DFT results

r2SCAN+rVV10 predicts that amorphous Al0.63Hf0.15Zr0.15Y0.07O0.825N0.55 (remark: a learned potential made the glass) has a Cahill-Pohl minimum thermal conductivity at 300 K of 1.2 W m-1 K-1, a Cahill–Pohl κ_min(T → ∞) of 1.4 W m-1 K-1, a longitudinal sound velocity vl of 6.42 km/s and a transverse sound velocity of 3.47 km/s.
r2SCAN+rVV10 predicts that amorphous 59HfO2-31TiO2-10SiO2 (mol%) (remark: a learned potential made the glass) has a Cahill-Pohl minimum thermal conductivity at 300 K of 0.97 W m-1 K-1, a Cahill–Pohl κ_min(T → ∞) of 1.1 W m-1 K-1, a longitudinal sound velocity vl of 5.12 km/s and a transverse sound velocity of 2.62 km/s.